DFT results

Formula; Space group; System; experiment; Method; Remark; Result
LaSiGeTaO8; No. 119; -; -; PBE; -; average volume per atom 12.5 Å3/atom
NiCuSb2; P-3m1; (10-10) surface, 3.5 Å film; -; r2SCAN; -; "mean nearest-neighbour (NN) spacing 2.533 Å; slab thickness d between the centres of the outermost atoms 1.953 Å; minimum interatomic distance 2.526 Å"
InAlO3; R3c; Pb substituting for In, 1 in 8; -; SevenNet-0 (machine-learned potential); -; ΔE_sub 2.15 eV
GeSi3; P3m1; P substituting for Si (site 6 of 9), 11.1% P; -; optB86b-vdW; -; computed gap between the highest occupied and lowest unoccupied levels 0.000 eV
SnGe2SiO8; No. 47; -; -; SevenNet-l3i5 (machine-learned potential); -; "Hill-averaged shear modulus GH 122.4 GPa; VRH Young's modulus 309.6 GPa; Voigt-Reuss-Hill Poisson ratio ν_VRH 0.265; longitudinal acoustic velocity (polycrystalline average) 8.113 km/s; shear sound speed (polycrystalline) 4.588 km/s; Debye characteristic temperature from elastic data 705.2 K"
monoclinic hafnium oxide; -; neutral V_{Hf}, 24-site supercell; -; PBE; -; "average outward relaxation of the first-neighbor shell around the defect 0.188 Å; greatest distance moved by any host atom 0.329 Å"
scandium indium aluminum nitride (ScInAl2N4); No. 156; neutral V_{Sc}, 32-atom host supercell, chemical potentials taken from the elemental phases; -; PBE; doubtful; formation enthalpy 9.53 eV
zirconium niobium carbide (Zr3NbC4); No. 166; (11-20) surface, d_slab = 6.6 Å; -; r2SCAN; -; workfunction 3.17 eV
sodium lithium chloride (NaLiCl2); No. 123; (110) surface, d_slab = 10.7 Å; -; r2SCAN; -; ionization energy 7.08 eV
Ta3GeSi5; -; (001) film, ~13 Å thick ({0001} of the parent hexagonal lattice); -; PBEsol; -; workfunction 4.33 eV
nickel(II) sulfide; No. 164; neutral Ni_{i}, 36-site supercell; -; PBEsol; -; greatest distance moved by any host atom 1.163 Å
magnesium niobium oxide (MgNb2O5); No. 63; (001) surface, d_slab = 14.7 Å; -; PBEsol; -; workfunction 4.36 eV
skutterudite iron triantimonide; -; Bi_{Sb}, 1 of 24 replaced; -; r2SCAN; doubtful: it includes the strain energy of another functional's geometry; ΔE_sub 0.40 eV
gallium aluminum oxide (GaAlO3); No. 148; (0001) surface, d_slab = 8.9 Å; -; LDA; -; ionization energy 6.89 eV
theta-Al2Cu; I4/mcm; -; a = 6.06, c = 4.87 Å (θ); PBE; -; "length of lattice vector a 6.056 Å; cell parameter along the c axis 4.885 Å"
GeSb2Se4 (11-20); No. 166; d_slab = 5.8 Å; -; r2SCAN; doubtful: it includes the strain energy of another functional's geometry; E_surf 0.00 J m-2
barium silver arsenide (BaAg2As2); No. 139; (100) surface, d_slab = 9.0 Å; -; PBEsol; -; E_surf 0.76 J m-2
SnGeO2; -; sheet; -; LDA; doubtful: it relaxed to a cell whose proportions differ from the given one's by over 8%; mh* (harmonic average over directions) 1.264 m_0
Sn2AsBr; No. 31; sheet, number of layers: 2; -; HSE06; -; electron affinity (EA) 4.59 eV
WMo3N4; P-6m2; neutral Mo vacancy (site 2 of 2), 32-atom cell; -; PBE; -; DOS within ~0.4 eV of EF 0.401 states/eV per atom
Zn3S2Se; No. 156; neutral V_{S} (site 1 of 2), 24-site supercell; -; PBEsol; -; "average outward relaxation of the first-neighbor shell around the defect -0.195 Å; greatest distance moved by any host atom 0.616 Å"
Fe7Ru; P-6m2; -; -; LDA; doubtful; DOS within ~0.4 eV of EF 1.254 states/eV per atom
zinc-blende cadmium oxide (110); -; d_slab = 14.2 Å; bulk CdO (rocksalt, Fm-3m): band gap = 0.84 eV (300 K, indirect); HSE06; -; computed band-gap energy 1.32 eV
niobium disilicide; No. 151; substitutional vanadium impurity at the Nb site, 1 of 9 replaced; -; r2SCAN; doubtful: it includes the strain energy of another functional's geometry; ΔE_sub 0.48 eV